Simulation summary

BaAuO2 (P4/mmm) / r2SCAN / bulk modulus 102 GPa
orthorhombic MgGeAsP (I212121) / r2SCAN / bulk modulus 65 GPa
LuCuZnAs2 (P3m1) / r2SCAN / bulk modulus 90 GPa
hexagonal Pd6Te5Se (P-62m) / r2SCAN / bulk modulus 107 GPa
CeV4O12 (P4/nbm) / r2SCAN / bulk modulus 22 GPa
HoHCl2 (P63/mmc) / r2SCAN+rVV10 / bulk modulus 33 GPa
ScOBr (Pnma) / r2SCAN+rVV10 / bulk modulus 30 GPa
trigonal SrZnSiS4 (P31) / r2SCAN+rVV10 / bulk modulus 42 GPa
rhombohedral Sn4AsSe3 (R-3m) / PBEsol / bulk modulus 60 GPa
tetragonal Hg2SiP2S (I-4m2) / r2SCAN / bulk modulus 72 GPa
hexagonal Na3BaCa3 (P-6m2) / r2SCAN / bulk modulus 12 GPa
orthorhombic KInTe (Pnma) / r2SCAN / bulk modulus 15 GPa
BiScTe3 (C2/c) / r2SCAN+D4 / bulk modulus 26 GPa
monoclinic ThRu2Os2As10P2 (C2/m) / PBEsol / bulk modulus 153 GPa
SrMn4Be10As10 (C2/m) / r2SCAN / bulk modulus 79 GPa
rhombohedral Cu8Co7AlO16 (R-3m) / r2SCAN+U / bulk modulus 199 GPa
cubic Lu3HfTe4 (Pm-3m) / r2SCAN+rVV10 / bulk modulus 75 GPa
tetragonal ThPt2CdBi2 (I-42d) / r2SCAN+rVV10 / bulk modulus 99 GPa
PaOs2 (Fd-3m) / r2SCAN / bulk modulus 258 GPa
monoclinic SrLaMoTcO6 (Pc) / r2SCAN+U / bulk modulus 179 GPa
orthorhombic LaAsSe (Pnma) / r2SCAN+rVV10 / bulk modulus 72 GPa
orthorhombic SrCr2O4 (Pnma) / r2SCAN / bulk modulus 183 GPa
trigonal CaY3Te3I2 (P3m1) / r2SCAN+rVV10 / bulk modulus 31 GPa
triclinic RuNbO5 (P-1) / r2SCAN / bulk modulus 144 GPa
tetragonal Li7CN2 (P4/mmm) / r2SCAN / bulk modulus 16 GPa
cubic InGaF6 (Pn-3) / r2SCAN / bulk modulus 36 GPa
orthorhombic CaPtSn2O6 (Cmmm) / r2SCAN / bulk modulus 178 GPa
tetragonal TaNb2Al (P42/mmc) / r2SCAN / bulk modulus 173 GPa
hexagonal PdCd (P63/mmc) / r2SCAN / bulk modulus 112 GPa
hexagonal Ba3ZnTe2S3 (P63/m) / r2SCAN+rVV10 / bulk modulus 29 GPa
cubic Co12Pt17 (I-43m) / r2SCAN / bulk modulus 237 GPa
MgRu2B2 (P4/mbm) / PBEsol / bulk modulus 240 GPa